r2SCAN+rVV10//rev-vdW-DF2 gives AlH(CH3)2 on η2-CuAl(001), Al/Cu termination, axes chosen so that b < c < a (remark: the same calculation in rev-vdW-DF2 missed its lab check on binding energies) a ΔG of adsorption at 200 °C and a pressure of 10 Pa, harmonic adsorbate model of -0.63 eV, a ΔG of adsorption at 300 °C and a pressure of 10 Pa, harmonic adsorbate model of -0.35 eV and a ΔG of adsorption at 400 °C and a pressure of 10 Pa, harmonic adsorbate model of -0.08 eV.